At the DFT-PBEsol level, Ir2GaSb (P-6m2, no. 187) (+4.5% [11-20]/[1-100] shear strain) shows a mean density of states in a window of roughly ±0.2 eV centred on E_F of 0.404 states/eV per atom and a ⟨v_F⟩ of 7.218 10⁵ m/s.
At the DFT (LDA) level, NbPt2S2Te4 (P3m1, no. 156) shows a mean density of states in a window of roughly ±0.2 eV centred on E_F of 0.572 states/eV per atom.
According to DFT-PBEsol, Co2PtAl (Pmmm, no. 47) has a mean density of states in a window of roughly ±0.2 eV centred on E_F of 1.163 states/eV per atom, a ⟨v_F⟩ of 2.340 10⁵ m/s, a spin polarisation near the Fermi level of -61.82 %, a maximum local spin moment of 1.111 μB, a free-carrier plasma energy averaged over all directions of 4.833 eV and a bulk resistivity × MFP, directional mean of 7.820 10⁻¹⁶ Ω m².
According to DFT-PBEsol, auricupride (AuCu3) (P = 12 GPa) has a mean density of states in a window of roughly ±0.2 eV centred on E_F of 0.235 states/eV per atom, a free-carrier plasma energy averaged over all directions of 7.276 eV and a bulk resistivity × MFP, directional mean of 9.628 10⁻¹⁶ Ω m².
According to DFT-PBEsol, Gd2CuO4 (gadolinium cuprate) (I4/mmm, no. 139) (-1.5% strain along the [110] axis, no transverse cell relaxation) (remark: doubtful) has a mean density of states in a window of roughly ±0.2 eV centred on E_F of 0.107 states/eV per atom and a spin polarisation near the Fermi level of 10.64 %.
At the DFT-PBE level, Mg2GeCoO4 (R3m) shows a mean density of states in a window of roughly ±0.2 eV centred on E_F of 0.370 states/eV per atom, a spin polarisation near the Fermi level of -99.98 % and a maximum local spin moment of 2.455 μB.
According to DFT-PBEsol, PdPtSi (P-62m, no. 189) (in the unit cell of PdNiSi) has a mean density of states in a window of roughly ±0.2 eV centred on E_F of 0.148 states/eV per atom.
According to DFT-PBEsol, ordered Mn3In0.5Ga0.5N (P4/mmm, no. 123) has a mean density of states in a window of roughly ±0.2 eV centred on E_F of 0.802 states/eV per atom, a spin polarisation near the Fermi level of -31.31 % and a maximum local spin moment of 2.035 μB.
According to DFT-PBE, β-Sn (I41/amd) has a mean density of states in a window of roughly ±0.2 eV centred on E_F of 0.505 states/eV per atom, a ⟨v_F⟩ of 12.35 10⁵ m/s, a free-carrier plasma energy averaged over all directions of 8.881 eV, a Drude ħω_p (ab-plane component) of 9.216 eV, a c-axis Drude plasma frequency of 8.170 eV and a bulk resistivity × MFP, directional mean of 8.420 10⁻¹⁶ Ω m².
According to DFT (LDA), PdPb2 (I4/mcm, no. 140) has a mean density of states in a window of roughly ±0.2 eV centred on E_F of 0.503 states/eV per atom.
According to PW91, LiCuPbN2 (P-4m2, no. 115) (remark: doubtful) has a mean density of states in a window of roughly ±0.2 eV centred on E_F of 0.161 states/eV per atom.
According to rSCAN, ZrSi (zirconium monosilicide) (Cmmm, no. 65) (in the unit cell of TiSi) has a mean density of states in a window of roughly ±0.2 eV centred on E_F of 0.331 states/eV per atom.
According to revPBE, CoPtPd2Si4 (Pm) (-0.75% uniaxial strain along [001]) has a mean density of states in a window of roughly ±0.2 eV centred on E_F of 0.266 states/eV per atom.
At the TPSS level, WTiO4 (Cmmm) shows a mean density of states in a window of roughly ±0.2 eV centred on E_F of 0.587 states/eV per atom.
At the DFT-PBE level, WCoCu (P3112) (on the lattice of WCoAl) shows a mean density of states in a window of roughly ±0.2 eV centred on E_F of 0.967 states/eV per atom.
According to DFT-PBEsol, SrNi2As2 (P4/nmm, no. 129) (in the unit cell of SrPt2As2) has a mean density of states in a window of roughly ±0.2 eV centred on E_F of 0.751 states/eV per atom.
At the DFT-r2SCAN level, NbAu (P4/nmm, no. 129) shows a mean density of states in a window of roughly ±0.2 eV centred on E_F of 0.606 states/eV per atom.
According to DFT-r2SCAN, Si2Sb2O (I4/mmm, no. 139) has a mean density of states in a window of roughly ±0.2 eV centred on E_F of 0.330 states/eV per atom.
At the DFT (LDA) level, CSi3 (P3m1, no. 156) (+1.8% [0001]/[1-100] shear strain) shows a mean density of states in a window of roughly ±0.2 eV centred on E_F of 0.227 states/eV per atom, a ⟨v_F⟩ of 5.496 10⁵ m/s, an energy difference ΔE with respect to the unstrained lattice of 1.004 meV per atom and a τ of 1.268 GPa.
According to DFT (LDA), Sr2HfTaO6 (C2/m, no. 12) has a mean density of states in a window of roughly ±0.2 eV centred on E_F of 0.212 states/eV per atom.
At the WC level, rhombohedral antimony (+1% [11-20] uniaxial strain) (remark: doubtful) shows a mean density of states in a window of roughly ±0.2 eV centred on E_F of 0.084 states/eV per atom.
According to rev-vdW-DF2, InB3N4 (Pmm2, no. 25) has a mean density of states in a window of roughly ±0.2 eV centred on E_F of 0.097 states/eV per atom.
According to rSCAN, SrFe2P2 (I4/mmm) (on the lattice of SrFe2As2) has a mean density of states in a window of roughly ±0.2 eV centred on E_F of 0.441 states/eV per atom.
At the DFT-PBEsol level, CuBiTe2 (R3m) (at 4 GPa) shows a mean density of states in a window of roughly ±0.2 eV centred on E_F of 0.531 states/eV per atom and a ⟨v_F⟩ of 6.679 10⁵ m/s.